Simulation summary

Q: What does ωB97M-V/SMD//B3LYP-D4 with no outer waters give for the aqueous conversion of [Fe(NO2)(H2O)5]²⁺ (pentagonal bipyramidal, sextet, ligand bound by 2 O) to [Fe(NO2)(H2O)4]²⁺ (octahedral, sextet, ligand bound by 2 O) (balanced by liquid water; ligand, in any protonation state: nitrite) (remark: not checked against measurements)?
A: The ΔG°(25 °C) is 18.2 kJ mol⁻¹.

Q: What does rev-vdW-DF2 give for Al(C2H5)2(CH3)* dissociation to Al(C2H5)2* + CH3* on Al3Ti(110)-Al?
A: The Al–C distance in the transition state, breaking bond is 2.60 Å, the magnitude of the imaginary frequency at the transition state in the rigid-slab approximation is 58 1/cm, the net charge on the adsorbate at the saddle point (Bader partitioning) is -1.23 e and the ZPE difference between transition state and initial state is 0.00 eV.

Task: estimate the r2SCAN + Boltzmann transport with a constant mean free path result for marcasite-type copper diselenide (structure optimized with r2SCAN, axes chosen so that b > a > c) (remark: not checked against measurements).
Answer: transverse ordinary magnetoresistance Δρ/ρ_0 (three-axis mean, B × mean free path = 100 T·nm) 0.34 %, transverse ordinary magnetoresistance Δρ/ρ_0 (three-axis mean, B × mean free path = 1000 T·nm) 13 %, orbital Δρ/ρ (B ∥ I, three-axis average, Bℓ = 100 T nm) 0.22 % and orbital Δρ/ρ (B ∥ I, three-axis average, Bℓ = 1000 T nm) 7.2 %

Task: estimate the rev-vdW-DF2 result for subsurface O interstitial in Rh(110) (O areal density 1.6 nm⁻², energetically preferred site between 2.15 and 4.3 Å deep) (remark: this method missed its lab check on pure metals).
Answer: E_abs(O) relative to gas-phase H2O minus H2 (negative = energetically favorable) 3.49 eV and energy relative to the adsorbed state O* 3.38 eV

Task: estimate the HSE06 at r2SCAN's lattice result for an O self-interstitial in cubic indium(III) oxide (charge +2, C1 symmetry, local vibrational mode: the 2nd highest of 2, an asymmetric O-O-O stretch) (remark: its lab check passed, but had no case like this).
Answer: harmonic wavenumber 932 1/cm

Q: What does transition-state theory on r2SCAN+rVV10 give for the reaction O-InMe2* + O3 → O-InMe(OOOMe)* (oxidant's insertion; following O-H* + InMe3 → O-InMe2* + CH4; the grafted In is bonded to one O and one OH of the surface) on α-cristobalite SiO2(101) surface with a single-silanol density of 4.9 nm⁻² (A = 1.63 nm² per surface cell) (remark: not checked against measurements; one determinant describes ozone poorly; the surface has already gained unpaired spins)?
A: The log10 of the surface reaction rate constant in s⁻¹, starting from the adsorbed state, at 100 °C is 12.0 and the log10 of the surface reaction rate constant in s⁻¹, starting from the adsorbed state, at 400 °C is 12.2.

Task: estimate the scalar-relativistic Hartree-Fock result for a free pair of neutral tellurium atoms (most stable electronic state found, E = 0 for the dissociated atoms) (remark: not checked against measurements).
Answer: energy relative to the separated atoms at R = 2.4 Å -0.762 eV

Task: estimate the HSE06+rVV10 on r2SCAN+rVV10 geometries result for Na adatom on a free-standing 1T-TiS2 monolayer with a nearest-neighbour S divacancy across the layer, one vacancy in the top and one in the bottom face (remark: not checked against measurements; the empty opening is metastable; assumes that the spin changes freely).
Answer: activation energy for penetration of the sheet from the site where it lands 1.92 eV

Task: estimate the ωB97M-V/SMD//B3LYP-D4 with no outer waters result for [Ca(NH3)(OH)(H2O)4]⁺(aq) (singlet octahedral complex).
Answer: intrinsic atomic orbital partial charge on calcium 1.77 e, intrinsic atomic orbital charge on the ammonia ligand 0.04 e, average net charge per water ligand from IAO population analysis 0.03 e, IAO fragment charge of the hydroxido ligand -0.94 e and maximum hydrogen IAO charge 0.430 e

Q: What does LAK on r2SCAN geometries give for an O atom (bonded to 4 Zn; 3.86 Å from the defect) at an O vacancy (charge +2; the missing O was bonded to 2 In and 2 Zn; nearest metals In at 1.6 Å, Zn at 2.8 Å, In at 2.8 Å, Zn at 3.2 Å and Zn at 3.2 Å) in amorphous In-Zn oxide (In:Zn = 1:3) (remark: such values missed their lab check; a learned potential made the glass; includes a lasting rearrangement of the glass)?
A: The ¹⁷O C_Q is -1.37 MHz.

Task: estimate the scalar-relativistic r2SCAN result for a neutral Be atom interacting with a neutral S atom in vacuum (stationary S atom bombarded by Be at the stated lab energy, classical treatment, repulsive wall only, lowest state found) (remark: not checked against measurements).
Answer: S_n(E = 128 eV) 73.4 eV Å², S_n(E = 384 eV) 104 eV Å², S_n(E = 1281 eV) 137 eV Å² and S_n(E = 3843 eV) 136 eV Å²

Q: What does scalar-relativistic r2SCAN give for a neutral Al atom interacting with a neutral K atom in vacuum (lowest-energy electronic solution found, interaction potential in units of the bare nucleus–nucleus Coulomb energy) (remark: not checked against measurements)?
A: The interatomic screening function at 2.6 Å separation is -6.84e-05 and the interatomic screening function at 2.8 Å separation is -0.000315.

Task: estimate the HSE result for Ni substituting for Te in free-standing monolayer 2H-MoTe2 (remark: a hybrid suits the metal reservoir poorly; not checked against measurements).
Answer: formation energy when neutral (from fcc Ni and solid Te) 2.69 eV

Q: What does r²SCAN give for Cr3Si-type V3As (structure optimized with r2SCAN)?
A: The ballistic conductance per unit area across the (001) plane is 0.301 ×10¹⁵ S/m², the ballistic conductance per unit area across the (110) plane is 0.311 ×10¹⁵ S/m² and the ballistic conductance per unit area across the (111) plane is 0.318 ×10¹⁵ S/m².

Q: What does optB88-vdW on rev-vdW-DF2 geometries give for an ordered monolayer of the phosphonic acid C10H6F17O3P (R-PO(OH)2 → RPO3H* + ½ H2, R = 1H,1H,2H,2H-perfluorodecyl) on bare Ta(110) (remark: this kind of calculation missed its lab check)?
A: The packing density with the lowest energy per molecule among 2.61, 3.26 and 3.72 is 2.61 molecules/nm².

Q: What does RPBE ΔSCF on r2SCAN+rVV10 geometries give for a Cl atom (in Cl3OW; bonded to W, and to Al and 2 Ru of the surface) of reacted WOCl4 (split into Cl3OW (on Al and Ru) and Cl (on Al and Ru)) on clean RuAl(110) (adsorbed at an areal density of 1.00/nm²) (remark: not checked against measurements; other products may be lower)?
A: The Cl 2p3/2 core-level shift (CLS) from Cl bound to W in gas-phase WOCl4 after conversion to the vacuum scale by adding the adsorbate-free surface's work function is -2.34 eV.

Task: estimate the r2SCAN+rVV10 result for Sc-doped polar orthorhombic Hf0.5Zr0.5O2 (Pca2₁) with Sc on 6.25% of cation sites and charge-compensating vacancies on 1.56% of O sites ((111) film, biaxial strain ε = -1%, one quasi-random cation arrangement in a Hf15Zr15Sc2O63 cell).
Answer: crystal density 8.056 g/cm³ and effective polar phonon frequency 317 1/cm

Task: estimate the r2SCAN+rVV10 result for a Ta atom (bonded to 5 N) of gaseous pentakis(dimethylamido)tantalum (Ta(NMe2)5) (free molecule).
Answer: shortest Ta–N bond length 1.98 Å and maximum bond distance r_max(Ta–N) 2.04 Å

Q: What does PBEsol on rescaled r2SCAN geometries give for an isolated [2-1-10] nanowire with a diameter of 0.48 nm, made of molybdenum phosphide (space group P-6m2) (Mo2P2 per period, 4 atoms in total) (remark: not checked against measurements)?
A: The energy per atom relative to the bulk crystal at 0 K is 1.849 eV per atom and the excess energy normalized by the nominal surface area at 0 K is 2.48 J/m².

Task: estimate the HSE06 on r2SCAN geometries result for 3C-SiC (F-43m) with In on 6.25% of the C sites (3.0×10²¹ cm⁻³) (periodic array of neutral dopants, at the undoped r2SCAN lattice, no spin-orbit coupling) (remark: not checked against measurements; the valence band edge is ill-defined).
Answer: doping-induced shift of the lowest sublevel of the split valence band edge -0.568 eV, weight of the lowest split VBM level in the spectral function 68 %, doping shift ΔE_v of the second-lowest-energy component of the split VB edge 2.147 eV and weight of the second-lowest split VBM level in the spectral function 23 %

Q: What does r2SCAN+rVV10 give for Al substituting for Se in free-standing monolayer 2H-WSe2 (remark: not checked against measurements)?
A: The formation energy when neutral (from fcc Al and solid Se) is 3.81 eV.

Task: estimate the DD-PBE0 on HSE06 geometries result for La on Zr's site in monoclinic ZrO2 (space group P21/c) (charge +2, spin 3/2, about C1 symmetry, nucleus: Zr with 7 O at 2.01 to 2.35 Å, 6.66 Å from the atom with the most spin) (remark: a lower, rearranged state exists; the isotropic part is numerically unsure by about 3 MHz; the isotropic part lacks core polarization).
Answer: a_iso(⁹¹Zr) 4.54 MHz

Task: estimate the r²SCAN result for P21/c ZrO2 with 12.5% of the cations replaced by In and 12.5% by Nb (fully relaxed, single Zr24In4Nb4O64 SQS) (remark: not checked against measurements).
Answer: relative energy with respect to the ferroelectric Pca2_1 phase -37.3 meV per formula unit

Q: What does r2SCAN+rVV10 give for AlMe2Cl adsorbed on aminated monoclinic HfO2(001), with 3.8 bridging NH2 and 3.8 bridging OH per nm² (molecular adsorbate, areal density 0.95 nm⁻²) (remark: the surface is metastable, as it has a lower form)?
A: The net charge of the adsorbed species by Bader partitioning is 0.06 e and the ΔE_vac on adsorption is 0.72 eV.

Q: What does LDA give for polar orthorhombic (Pca21) Hf0.5Zr0.5O2 with Mg on 3.12% of the cation sites and compensating vacancies on 1.56% of the O sites (clamped to the polar phase's (001) plane at -1% biaxial strain, in its own lowest orientation, one quasi-random Zr16Hf15MgO63 cell) (remark: not checked against measurements)?
A: The shortest pseudocubic lattice parameter is 4.946 Å, the intermediate pseudocubic lattice constant is 5.061 Å and the largest pseudocubic lattice parameter is 5.136 Å.

Q: What does r²SCAN give for the Zr vacancy in ordered Hf0.5Zr0.5O2 (space group Pc) (μ_tot(q = 0) = 0 μB, μ_tot(q = -1) = 1 μB) (remark: the same atoms are lower as another defect; a lower electronic state was found; such values missed their lab check)?
A: The E_rel (q = 0, from the q = -1 geometry) is 1.37 eV.

Task: estimate the rev-vdW-DF2//r2SCAN+rVV10 result for a rearranged form of amorphous Si3N4 with NH2 and NH, after adsorbing 6.9 HF per nm² (1.16 nm² cell) (remark: a rebuilt layer, which a real surface needn't reach; one patch of a glass that a learned potential made).
Answer: surface-modification-induced change in vacuum level relative to the electrostatic potential at the slab center 0.48 eV

Task: estimate the ωB97M-V/SMD//B3LYP-D4 with no outer waters result for HS2O3⁻(aq) (singlet, protonated at S; ligand, in any protonation state: thiosulfate).
Answer: net atomic charge of the most negative donor atom from IAO population analysis -1.04 e and maximum hydrogen IAO charge 0.120 e

Task: estimate the HSE06 on r2SCAN geometries result for an In atom (bonded to 5 O; to 6 O without the defect; 3.32 Å from the defect) at interstitial H (charge -1; as a hydroxyl; nearest metals In at 2.5 Å, In at 2.8 Å, In at 2.8 Å, Ga at 2.8 Å and Zn at 2.9 Å) in amorphous In-Ga-Zn oxide (In:Ga:Zn = 10:1:1) (remark: such values missed their lab check, which had only other elements; a learned potential made the glass; it may ionize in a larger cell; metals trap two of the electrons, and in HSE06 such forms are almost never as stable as charge +1; includes a lasting rearrangement of the glass).
Answer: nuclear quadrupole interaction constant C_Q(¹¹⁵In) 181 MHz

Task: estimate the r2SCAN+rVV10 result for EtOH/Ti(0001) (clean surface) (molecular adsorbate, areal density 0.84 nm⁻²) (remark: the slab's magnetism is unchecked; the slab's magnetism is probably much exaggerated; at best metastable, as a reacted form is lower in r2SCAN+rVV10).
Answer: distortion energy of the surface on adsorption 0.17 eV, adsorbate preparation energy 0.07 eV, interaction energy of the deformed adsorbate and surface -1.16 eV and dispersion component of the adsorption energy from the nonlocal correlation functional -0.26 eV

Task: estimate the HSE06//r2SCAN+rVV10 result for the reaction HCl(g) → HCl(surface, split or whole) on H-capped Si0.5Ge0.5(100)-(2×1) (one H per dimer atom) after uptake of 0.8 HCl per nm² (surface area of 1.23 nm² per cell) (remark: r2SCAN+rVV10 missed its lab check on metals; a rebuilt layer, which a real surface needn't reach; one random arrangement of the alloy).
Answer: integral reaction energy at this coverage, averaged from zero coverage -0.70 eV

Q: What does scalar-relativistic CCSD(T) give for a neutral F atom interacting with a neutral Cr atom in vacuum (head-on approach along the lowest potential curve found, at the stated c.m. energy) (remark: not checked against measurements; less sure, as one determinant describes the pair poorly)?
A: The internuclear separation at closest approach for E = 3000 eV is 0.2395 Å.